We ran r²SCAN on Bi1 Cs2 O6 V1 (space group Pnma) and found that its ΔH_f is -1.9 eV atom⁻¹. When Cr3 Mg10 S13 (space group R3) is calculated with r²SCAN, the ΔH_f is -1.5 eV atom⁻¹. When Cd1 Cs1 Sb1 (space group P63/mmc) is calculated with r²SCAN+rVV10, the ΔH_f is -0.5 eV atom⁻¹. When Nd2 O6 S1 (space group C2/c) is calculated with r²SCAN+rVV10, the ΔH_f is -3.0 eV atom⁻¹. When ordered Mg0.5Zn0.5Te (space group R3m) is calculated with r²SCAN+rVV10, the ΔH_f is -0.8 eV atom⁻¹. We ran r²SCAN on Li1 Lu1 O6 Ti2 (space group Pmc21) and found that its ΔH_f is -3.4 eV atom⁻¹. We ran r²SCAN+U on Cr1 O8 Ti2 V2 (space group P1) and found that its ΔH_f is -2.8 eV atom⁻¹. When Zr5Te3I (space group Cm) is calculated with r²SCAN, the ΔH_f is -0.8 eV atom⁻¹.